Calculated properties

Calculations on Hg5S2Se2Te (R3m) with Stillinger-Weber (force field) yield a lowest zone-center optical phonon frequency (negative if imaginary) of 25.56 cm-1.
With PBEsol+DMFT, we obtain for W3MoRh2 (Fmm2) a computed Eg of 0.00 eV.
With DFT-PBEsol, we obtain for Ag2Sc2S3Se (C2) (biaxial ε∥ = -2%, (001) plane) (remark: without LO-TO splitting) a top zone-centre optical mode of 356 cm-1.
Calculations on Au2CuAl (P4/mmm) with PET-OMAD-S (machine-learned potential) yield a C44 of 60.95 GPa, an isotropic Poisson ratio (VRH) of 0.408, a longitudinal wave velocity of the polycrystalline aggregate of 3.634 km/s, a polycrystalline shear wave velocity of 1.433 km/s and a Debye temperature ΘD from the average sound velocity of 196.4 K.
In the lab, unstrained TiAl3 (phase not stated) shows a band gap of 0 eV (metallic, no gap). With HISS, we obtain for TiAl3 (Pmmm) (constrained to the NiAl3 lattice) a computed Eg of 0.00 eV.
Calculations on Na2CdSiSeTe3 (Cm) with DFT-HSE06 yield an average electron effective mass of 0.19 m0.
With DFT-r2SCAN, we obtain for Mg4IrCu (I422) a lowest zone-center optical phonon frequency (negative if imaginary) of 88.39 cm-1.
Calculations on Mg4CdS5 (I-4m2) with PET-OMAD-S (machine-learned potential) yield a G_VRH of 17.19 GPa, a Hill-averaged Young's modulus of 46.84 GPa, a C11 of 85.27 GPa, a C12 of 35.04 GPa, a C13 of 50.41 GPa and a C33 of 68.12 GPa.
Calculations on Rb2HfBr4I2 (C2/m) (+2.4% [010] uniaxial strain) with DFT (LDA) yield a computed Eg (direct) of 2.646 eV.
Calculations on Ra2LaPO6 (Fm-3m) with DFT-PBEsol yield a lowest zone-center optical phonon frequency (negative if imaginary) of 95.91 cm-1, a direction-averaged optical dielectric constant of 4.704, a zero-frequency electronic refractive index (directional average) of 2.169 and a signed birefringence (nε − nω) of 0.000.
Calculations on Sn5Ge3Si2 (R3m) with mBEEF yield an electronic density of states near the Fermi level (within about 0.2 eV) of 0.097 states/eV per atom.
Calculations on hexagonal Pd2Ge (under biaxial strain of -3% in the (0001) plane, other dimensions fixed) with DFT-r2SCAN (remark: without LO-TO splitting) yield a top zone-centre optical mode of 279 cm-1.
Calculations on TiCu2Al (P63/mmc) with DFT-r2SCAN yield an electrical resistivity at 300 K of 30.7 μΩ cm.
Calculations on SrZrN2 (P4/nmm) (constrained to the SrTiN2 lattice) with DFT-HSE06 yield a computed Eg of 2.08 eV.
With DFT-HSE06, we obtain for HfTiNiSi3 (Amm2) an electronic density of states near the Fermi level (within about 0.2 eV) of 0.497 states/eV per atom.
With DFT-PBEsol, we obtain for SrLaAg2P2 (P-3m1) a lowest zone-center optical phonon frequency (negative if imaginary) of 88.06 cm-1, a phonon-limited in-plane resistivity ρab at 300 K of 44.95 μΩ cm, a c-axis ρe-ph at 300 K of 141.8 μΩ cm, an electron-phonon coupling strength λ of 0.295 and a mean free path le of conduction electrons at 300 K of 5.582 nm.